gaseous Si(nPr)(OMe)3, name: trimethoxy(propyl)silane by G0W0@ωB97X-D3(BJ)//ωB97X-D3(BJ) -> binding energy of occupied level 7, counted from the highest, with levels of like energy grouped 12.2 eV, binding energy of occupied level 8, counted from the highest, with levels of like energy grouped 12.5 eV, binding energy of occupied level 9, counted from the highest, with levels of like energy grouped 13.6 eV, binding energy of occupied level 10, counted from the highest, with levels of like energy grouped 13.7 eV, binding energy of occupied level 11, counted from the highest, with levels of like energy grouped 14.6 eV, binding energy of occupied level 12, counted from the highest, with levels of like energy grouped 15.1 eV
gaseous TeI3, name: tellurium triiodide by G0W0@ωB97X-D3(BJ)//ωB97X-D3(BJ) (remark: not checked against measurements) -> binding energy of occupied level 7, counted from the highest, with levels of like energy grouped 10.3 eV, binding energy of occupied level 8, counted from the highest, with levels of like energy grouped 10.7 eV, binding energy of occupied level 9, counted from the highest, with levels of like energy grouped 11.4 eV, binding energy of occupied level 10, counted from the highest, with levels of like energy grouped 12.0 eV, binding energy of occupied level 11, counted from the highest, with levels of like energy grouped 12.7 eV, binding energy of occupied level 12, counted from the highest, with levels of like energy grouped 12.9 eV
gaseous LaH2(NH2), name: amidodihydridolanthanum by G0W0@ωB97X-D3(BJ)//ωB97X-D3(BJ) (remark: not checked against measurements) -> binding energy of occupied level 7, counted from the highest, with levels of like energy grouped 25.7 eV, binding energy of occupied level 8, counted from the highest, with levels of like energy grouped 26.6 eV
gaseous SiH2(C2H4), name: (ethylene)dihydridosilicon by G0W0@ωB97X-D3(BJ)//ωB97X-D3(BJ) -> binding energy of occupied level 7, counted from the highest, with levels of like energy grouped 17.3 eV, binding energy of occupied level 8, counted from the highest, with levels of like energy grouped 19.7 eV
gaseous Ni(C2H4)(CO)2, name: dicarbonyl(ethylene)nickel by G0W0@ωB97X-D3(BJ)//ωB97X-D3(BJ) (remark: not checked against measurements) -> binding energy of occupied level 7, counted from the highest, with levels of like energy grouped 13.1 eV, binding energy of occupied level 8, counted from the highest, with levels of like energy grouped 14.8 eV, binding energy of occupied level 9, counted from the highest, with levels of like energy grouped 14.8 eV, binding energy of occupied level 10, counted from the highest, with levels of like energy grouped 16.0 eV, binding energy of occupied level 11, counted from the highest, with levels of like energy grouped 16.1 eV, binding energy of occupied level 12, counted from the highest, with levels of like energy grouped 19.0 eV
gaseous GaCl2(NMe3), name: dichloro(trimethylamine)gallium by G0W0@ωB97X-D3(BJ)//ωB97X-D3(BJ) (remark: not checked against measurements) -> binding energy of occupied level 7, counted from the highest, with levels of like energy grouped 11.7 eV, binding energy of occupied level 8, counted from the highest, with levels of like energy grouped 11.7 eV, binding energy of occupied level 9, counted from the highest, with levels of like energy grouped 12.1 eV, binding energy of occupied level 10, counted from the highest, with levels of like energy grouped 14.0 eV, binding energy of occupied level 11, counted from the highest, with levels of like energy grouped 14.2 eV, binding energy of occupied level 12, counted from the highest, with levels of like energy grouped 14.4 eV
gaseous Si(nPr)(OMe), name: methoxo(propyl)silicon by G0W0@ωB97X-D3(BJ)//ωB97X-D3(BJ) -> binding energy of occupied level 7, counted from the highest, with levels of like energy grouped 13.1 eV, binding energy of occupied level 8, counted from the highest, with levels of like energy grouped 14.0 eV, binding energy of occupied level 9, counted from the highest, with levels of like energy grouped 15.1 eV, binding energy of occupied level 10, counted from the highest, with levels of like energy grouped 15.2 eV, binding energy of occupied level 11, counted from the highest, with levels of like energy grouped 15.9 eV, binding energy of occupied level 12, counted from the highest, with levels of like energy grouped 17.3 eV
gaseous Mo(C4H6)(CO)3, name: (butadiene)tricarbonylmolybdenum by G0W0@ωB97X-D3(BJ)//ωB97X-D3(BJ) (remark: not checked against measurements) -> binding energy of occupied level 7, counted from the highest, with levels of like energy grouped 14.2 eV, binding energy of occupied level 8, counted from the highest, with levels of like energy grouped 14.5 eV, binding energy of occupied level 9, counted from the highest, with levels of like energy grouped 15.1 eV, binding energy of occupied level 10, counted from the highest, with levels of like energy grouped 15.1 eV, binding energy of occupied level 11, counted from the highest, with levels of like energy grouped 15.4 eV, binding energy of occupied level 12, counted from the highest, with levels of like energy grouped 15.6 eV
gaseous PCl2(hmds), name: (bis(trimethylsilyl)amino)dichlorophosphine by G0W0@ωB97X-D3(BJ)//ωB97X-D3(BJ) -> binding energy of occupied level 7, counted from the highest, with levels of like energy grouped 12.1 eV, binding energy of occupied level 8, counted from the highest, with levels of like energy grouped 12.3 eV, binding energy of occupied level 9, counted from the highest, with levels of like energy grouped 12.9 eV, binding energy of occupied level 10, counted from the highest, with levels of like energy grouped 13.7 eV, binding energy of occupied level 11, counted from the highest, with levels of like energy grouped 14.0 eV, binding energy of occupied level 12, counted from the highest, with levels of like energy grouped 14.4 eV
gaseous RuCl(OH), name: chloro(hydroxo)ruthenium by G0W0@ωB97X-D3(BJ)//ωB97X-D3(BJ) (remark: not checked against measurements) -> binding energy of occupied level 7, counted from the highest, with levels of like energy grouped 11.8 eV, binding energy of occupied level 8, counted from the highest, with levels of like energy grouped 11.9 eV, binding energy of occupied level 9, counted from the highest, with levels of like energy grouped 12.0 eV, binding energy of occupied level 10, counted from the highest, with levels of like energy grouped 12.5 eV, binding energy of occupied level 11, counted from the highest, with levels of like energy grouped 12.9 eV, binding energy of occupied level 12, counted from the highest, with levels of like energy grouped 13.0 eV
gaseous IrCp(PH3), name: (cyclopentadienyl)(phosphine)iridium by G0W0@ωB97X-D3(BJ)//ωB97X-D3(BJ) (remark: not checked against measurements) -> binding energy of occupied level 7, counted from the highest, with levels of like energy grouped 8.6 eV, binding energy of occupied level 8, counted from the highest, with levels of like energy grouped 9.4 eV, binding energy of occupied level 9, counted from the highest, with levels of like energy grouped 9.6 eV, binding energy of occupied level 10, counted from the highest, with levels of like energy grouped 9.9 eV, binding energy of occupied level 11, counted from the highest, with levels of like energy grouped 10.4 eV, binding energy of occupied level 12, counted from the highest, with levels of like energy grouped 11.8 eV
gaseous SiHEt, name: ethylhydridosilicon by G0W0@ωB97X-D3(BJ)//ωB97X-D3(BJ) (remark: not checked against measurements) -> binding energy of occupied level 7, counted from the highest, with levels of like energy grouped 20.7 eV, binding energy of occupied level 8, counted from the highest, with levels of like energy grouped 24.9 eV